Calculated properties

DFT (PBE) gives the (0 1 0) ZrTiS₄ surface (space group P2₁/m) (slab thickness = 7.3 Å) a computed smallest direct gap of 1.064 eV.